When Mn₆Ag₃O₁₃ [C2/m] is calculated with PBE+U, the V/N is 11.5 A^3/atom.
We ran PET-OMat-S (machine-learned potential) on In₂GaTe₂Se [Immm] and found that its V/N is 27.8 A^3/atom.